At the r²SCAN level, ordered Mg0.25Cd0.25Zn0.5O (#156) (P3m1-type order, 40% pairs of dissimilar atoms) (remark: doubtful: it includes the strain energy of another functional's geometry) shows a total energy with respect to the P3m1 configuration with 20% unlike-atom pairs of -3.581 meV per atom. According to LDA, ordered WSe0.5Te1.5 (#187) (P3m1-type order, 15% pairs of dissimilar atoms) (remark: doubtful: it includes the strain energy of another functional's geometry) has a total energy with respect to the P3m1 configuration with 20% unlike-atom pairs of 2.374 meV per atom. According to PET-OMat-S+D3(BJ) (machine-learned potential), ordered HgS0.5Se0.25Te0.25 (#156) (P3m1-type order, 10% pairs of dissimilar atoms) has a total energy with respect to the P3m1 configuration with 20% unlike-atom pairs of -0.391 meV per atom. At the PBEsol level, ordered In0.5Ga0.25Al0.25N (#156) (P3m1-type order, 30% pairs of dissimilar atoms) shows a total energy with respect to the P3m1 configuration with 20% unlike-atom pairs of -2.071 meV per atom. According to PBE+D3(BJ), Cd2HgZn3Te6 (#156) (P3m1-type order, 10% pairs of dissimilar atoms) (remark: doubtful: it includes the strain energy of another functional's geometry) has a total energy with respect to the P3m1 configuration with 20% unlike-atom pairs of -0.288 meV per atom. At the PET-MAD-S 1.6+D3(BJ) (machine-learned potential) level, ordered ZnS0.5Se0.25Te0.25 (#156) (P3m1-type order, 40% pairs of dissimilar atoms) shows a total energy with respect to the P3m1 configuration with 20% unlike-atom pairs of 1.226 meV per atom. At the GFN1-xTB (tight binding) level, InGa2BP4 (#156) (P3m1-type order, 10% pairs of dissimilar atoms) shows a total energy with respect to the P3m1 configuration with 20% unlike-atom pairs of 8.350 meV per atom. At the PBEsol+D3 level, Cd2Hg3ZnTe6 (#156) (P3m1-type order, 10% pairs of dissimilar atoms) (remark: doubtful: it includes the strain energy of another functional's geometry) shows a total energy with respect to the P3m1 configuration with 20% unlike-atom pairs of 0.459 meV per atom. At the PBE+D3(BJ) level, SnSSe (#156) (P3m1-type order, 10% pairs of dissimilar atoms) shows a total energy with respect to the P3m1 configuration with 20% unlike-atom pairs of -0.001 meV per atom. At the PBE level, Ge2SbGaTe5 (#156) (P3m1-type order, 40% pairs of dissimilar atoms) (remark: doubtful: it includes the strain energy of another functional's geometry) shows a total energy with respect to the P3m1 configuration with 20% unlike-atom pairs of 1.731 meV per atom. According to LDA, TaW2Mo2C5 (#187) (P-6m2-type order, 13% pairs of dissimilar atoms) (remark: doubtful: it includes the strain energy of another functional's geometry) has a total energy with respect to the P3m1 configuration with 20% unlike-atom pairs of -0.191 meV per atom. At the PBEsol level, YGe2SbTe5 (#156) (P3m1-type order, 10% pairs of dissimilar atoms) (remark: doubtful: it includes the strain energy of another functional's geometry) shows a total energy with respect to the P3m1 configuration with 20% unlike-atom pairs of 62.21 meV per atom. At the WC level, ordered Mg0.25Cd0.25Zn0.5S (#156) (P3m1-type order, 10% pairs of dissimilar atoms) (remark: doubtful: it includes the strain energy of another functional's geometry) shows a total energy with respect to the P3m1 configuration with 20% unlike-atom pairs of 1.073 meV per atom. According to PET-OMAD-S (machine-learned potential), ordered HfS0.5SeTe0.5 (#156) (P3m1-type order, 10% pairs of dissimilar atoms) (remark: doubtful: it includes the strain energy of another functional's geometry) has a total energy with respect to the P3m1 configuration with 20% unlike-atom pairs of -2.799 meV per atom. At the PET-OMAD-S (machine-learned potential) level, ordered Cd0.8Hg0.2S (#156) (P3m1-type order, 10% pairs of dissimilar atoms) shows a total energy with respect to the P3m1 configuration with 20% unlike-atom pairs of -0.575 meV per atom. According to Stillinger-Weber (force field), ordered Cd0.25Hg0.25Zn0.5S (#156) (P3m1-type order, 10% pairs of dissimilar atoms) has a total energy with respect to the P3m1 configuration with 20% unlike-atom pairs of 0.239 meV per atom.